DFT (r2SCAN) predicts that a C vacancy with added 4 H near the interface of nitrided SiO2 on the polar faces of 4H-SiC (3.8 Å into the 4H-SiC from interface 1, the Si face, (0001), of 4H-SiC against nitrided SiO2) (remark: one site in one model; shallow levels aren't counted) has a most stable defect charge state at the valence-band edge of 4H-SiC of 2 e and a q at E_F = E_CBM (4H-SiC) of 0.00 e.